| compound | space group | case | method | remark | result |
|---|---|---|---|---|---|
| bixbyite Sc2O3 | Ia-3, No. 206 | vacancy-assisted diffusion of substitutional Ti on Sc sites, q=-2 | DFT-r2SCAN | - | migration barrier (in all three dimensions) 2.87 eV; top of the highest hop in which the guest moves 2.87 eV |
| HfO2 | Pca21 | Sr on Hf's site next to Sr on Hf's site | DFT-HSE06 | the host may rearrange around Sr_Hf–Sr_Hf(+2); the host may rearrange around Sr_Hf(+2) | binding energy (positive if they attract) (Fermi level at the host's own trapped hole's level) -0.40 eV |